DFT results

ωB97M-V/SMD//B3LYP-D4 with no outer waters predicts that [Ca(C6H6O7)(H2O)5]⁰(aq) (dodecahedral, singlet, ligand bound by 1 alcohol OH and 2 carboxyl O, protonated at carboxyl O and coordinated alcohol O; ligand, in any protonation state: citrate) has a HOMO energy of -9.896 eV, a LUMO energy (may be a diffuse state) of 0.473 eV, a continuum solvation energy of -328.3 kJ/mol and a dipole moment of 33.13 D.